Calculated properties

cubic GaSc3O6 (Ia-3); r2SCAN+U; E_f: -3.5 eV per atom
Sc4AsTe3 (Cmmm); r2SCAN+rVV10; E_f: -1.4 eV per atom
zircon-type yttrium chromate(V); r2SCANh; E_f: -2.8 eV per atom
triclinic copper tungstate; DFT (r2SCAN); E_f: -1.8 eV per atom [experiment: formation enthalpy -1105 kJ/mol (298 K)]
Ag2Al2Se3S (C2); hybrid DFT (HSE06); E_f: -0.8 eV per atom
orthorhombic ordered Ga0.2Al0.8Sb (Imm2); hybrid DFT (HSE06); E_f: -0.3 eV per atom
orthorhombic CaBa2As2 (Ibam); r2SCAN+rVV10; E_f: -1.4 eV per atom
orthorhombic Au4CaGe2 (Cmmm); DFT (r2SCAN); E_f: -0.3 eV per atom
tetragonal BiGa2P (I-42d); r2SCANh; E_f: -0.2 eV per atom
NaAgGa2O4 (P-3m1); DFT (r2SCAN); E_f: -1.7 eV per atom
Sc4CoNi2 (R-3m); DFT (r2SCAN); E_f: -0.3 eV per atom
orthorhombic La3Li4Sb4 (Immm); r2SCAN+rVV10; E_f: -1.1 eV per atom
hexagonal YGaO3 (P63cm); hybrid DFT (HSE06); E_f: -2.9 eV per atom
zinc-blende Ge0.5Si0.5; r2SCANh; E_f: 0.0 eV per atom
orthorhombic FeUSi (Pnma); DFT (r2SCAN); E_f: -0.4 eV per atom
monoclinic barium tellurite (P21/m); hybrid DFT (HSE06); E_f: -1.9 eV per atom
calcite-type nickel carbonate; r2SCAN+U; E_f: -1.5 eV per atom [experiment: formation enthalpy -689 kJ/mol (rhomb, 298 K)]
monoclinic VSiO3 (C2/c); r2SCAN+U; E_f: -2.7 eV per atom
hexagonal ErCsO2 (P63/mmc); r2SCAN+rVV10; E_f: -3.0 eV per atom
SiAs4Se8 (C2); r2SCAN+rVV10; E_f: -0.1 eV per atom
hexagonal SrSb4O11 (P6322); DFT (r2SCAN); E_f: -1.7 eV per atom
NiTa2O6 (P42/mnm); r2SCAN+U; E_f: -2.8 eV per atom
rhombohedral Zr4InSe8 (R-3m); r2SCAN+rVV10; E_f: -1.4 eV per atom
triclinic Tc3Sm2Si4 (P-1); DFT (r2SCAN); E_f: -0.7 eV per atom